crystal, space group, system, functional, remark, result
Heusler InPd2Er, -, "(1 1 0) face, 9.4 Å thin film", r2SCAN, -, density of states within about 0.2 eV of the Fermi level 1.216 states/eV per atom; spin polarisation near the Fermi level -60.79 %; largest spin moment on one atom 2.915 μB
ReMoS2Te2, Imm2, "(1 1 0) face, 5.0 Å thin film", LDA, -, density of states within about 0.2 eV of the Fermi level 0.342 states/eV per atom
Au3Pd2La2, C2/m, -, LDA, -, density of states within about 0.2 eV of the Fermi level 0.449 states/eV per atom
AlInPt2Mg4, P-6m2, "(11-20) face, 6.7 Å thin film", PBEsol, -, density of states within about 0.2 eV of the Fermi level 0.521 states/eV per atom
BaLa2Zn3, P4/mmm, "(110) surface, 5.3 Å film", optB88-vdW, doubtful, density of states within about 0.2 eV of the Fermi level 1.274 states/eV per atom
Ti3WC4, I4/mmm, "(1 0 0) face, 10.7 Å thin film", PBEsol, -, density of states within about 0.2 eV of the Fermi level 0.296 states/eV per atom
BaPtNiAl5, Imm2, -, mBEEF, -, density of states within about 0.2 eV of the Fermi level 0.306 states/eV per atom
Al6RhGe2, P-62m, "(10-10) face, 5.8 Å thin film", r²SCAN+SOC, -, density of states within about 0.2 eV of the Fermi level 0.349 states/eV per atom
In4AuNi, P4/mmm, "(1 0 1) face, 11.0 Å thin film", PBEsol, -, density of states within about 0.2 eV of the Fermi level 0.572 states/eV per atom
Ru6MnV5, Cmmm, "(0 1 0) face, 18.9 Å thin film", PBEsol, not the ground state, density of states within about 0.2 eV of the Fermi level 1.032 states/eV per atom; spin polarisation near the Fermi level 5.75 %; largest spin moment on one atom 3.358 μB
Sn3Co2, P63/mmc, "(0001) face, 18.9 Å thin film", r2SCAN, -, density of states within about 0.2 eV of the Fermi level 0.664 states/eV per atom
ZnPt4Fe, P4/mmm, "(1 1 0) face, 7.7 Å thin film", HSE03, -, density of states within about 0.2 eV of the Fermi level 0.404 states/eV per atom; spin polarisation near the Fermi level -6.29 %; largest spin moment on one atom 3.732 μB
Pt2CoZr, I4/mmm, "(1 0 0) face, 5.8 Å thin film", PBEsol, -, density of states within about 0.2 eV of the Fermi level 1.205 states/eV per atom; spin polarisation near the Fermi level -32.89 %; largest spin moment on one atom 1.742 μB
CrTaB4, P6/mmm, "(11-20) face, 9.2 Å thin film", PBEsol, -, density of states within about 0.2 eV of the Fermi level 0.444 states/eV per atom; spin polarisation near the Fermi level 3.25 %; largest spin moment on one atom 1.161 μB
InZn3Ca4, I4/mmm, "(1 0 0) face, 5.2 Å thin film", HSE06, -, density of states within about 0.2 eV of the Fermi level 0.444 states/eV per atom
NiTeS2, R-3m, "(11-20) face, 3.4 Å thin film", PBEsol, -, density of states within about 0.2 eV of the Fermi level 0.679 states/eV per atom